{"formula": "(001) Ga7BN8 surface", "sg": "Cm, no. 8", "xc": "r2SCAN meta-GGA", "surface formation energy [J m-2]": 1.56}
{"formula": "Sc4Sb3S", "sg": "Cmmm", "case": "(201) surface", "xc": "GGA-PBEsol", "surface formation energy [J m-2]": 0.54}
{"formula": "(11-23) WCo3 surface", "sg": "P-6m2, no. 187", "xc": "r2SCAN meta-GGA", "remark": "perhaps lowered by a distortion", "surface formation energy [J m-2]": 2.21}
{"formula": "(111) copper vanadium selenide surface", "sg": "P-43m, no. 215", "xc": "r2SCAN+rVV10", "remark": "may be polar", "surface formation energy [J m-2]": 0.76}
{"formula": "(110) KNa2Sb surface", "sg": "Fm-3m, no. 225", "xc": "r2SCAN+rVV10", "surface formation energy [J m-2]": 0.49}
{"formula": "(10-10) Ti4Rh3 surface", "sg": "R-3, no. 148", "xc": "r2SCAN meta-GGA", "surface formation energy [J m-2]": 2.00}
{"formula": "(112) Fe5Ir surface", "sg": "Cmmm, no. 65", "xc": "r2SCAN meta-GGA", "surface formation energy [J m-2]": 2.71}
{"formula": "(001) HgSnGeAsP surface", "sg": "Pm, no. 6", "xc": "r2SCAN meta-GGA", "surface formation energy [J m-2]": 0.53}
{"formula": "(0001) Bi2Sn2Te5 surface", "sg": "P-3m1, no. 164", "xc": "r2SCAN+rVV10", "surface formation energy [J m-2]": 0.15}
{"formula": "(001) La4Se7S surface", "sg": "P1, no. 1", "xc": "r2SCAN meta-GGA", "surface formation energy [J m-2]": 0.52}
{"formula": "(101) LaCu2Ga5 surface", "sg": "Immm, no. 71", "xc": "r2SCAN meta-GGA", "surface formation energy [J m-2]": 0.92}
{"formula": "(101) Sr2NiTeO6 surface", "sg": "I4/m, no. 87", "xc": "r2SCAN+U", "surface formation energy [J m-2]": 1.16}
{"formula": "(2-10) In5SnSb3Te surface", "sg": "P1, no. 1", "xc": "r2SCAN+rVV10", "surface formation energy [J m-2]": 0.54}
{"formula": "(010) ZrNbO4 surface", "sg": "C2/m, no. 12", "xc": "r2SCAN meta-GGA", "surface formation energy [J m-2]": 0.84}
{"formula": "(11-20) Al2(CN2)3 surface", "sg": "R-3c, no. 167", "xc": "r2SCAN+rVV10", "surface formation energy [J m-2]": 0.81}
{"formula": "AgScO2", "sg": "P63/mmc", "case": "(10-10) surface", "xc": "r2SCAN meta-GGA", "surface formation energy [J m-2]": 0.89}
{"formula": "(310) Hf4TaN5 surface", "sg": "I4/m, no. 87", "xc": "r2SCAN meta-GGA", "surface formation energy [J m-2]": 1.58}
{"formula": "Ca2Sn3O8", "sg": "C2/m", "case": "(100) surface", "xc": "r2SCAN meta-GGA", "surface formation energy [J m-2]": 0.85}
{"formula": "MnFe6Si", "sg": "Cmmm", "case": "(110) surface", "xc": "r2SCAN meta-GGA", "surface formation energy [J m-2]": 2.42}
{"formula": "(0001) ilmenite-type calcium stannate surface", "xc": "r2SCAN+rVV10", "surface formation energy [J m-2]": 1.10}
{"formula": "(101) Ga2GeTe surface", "sg": "I-42d, no. 122", "xc": "GGA-PBEsol", "remark": "may be polar", "surface formation energy [J m-2]": 0.68}
{"formula": "(301) Sn4S5 surface", "sg": "I4/m, no. 87", "xc": "r2SCAN+rVV10", "surface formation energy [J m-2]": 0.29}
{"formula": "Mg3Zn2Ga3", "sg": "Pmmm", "case": "(010) surface", "xc": "r2SCAN meta-GGA", "surface formation energy [J m-2]": 0.77}
{"formula": "(102) CaPtAl6 surface", "sg": "P4/mmm, no. 123", "xc": "r2SCAN meta-GGA", "surface formation energy [J m-2]": 1.11}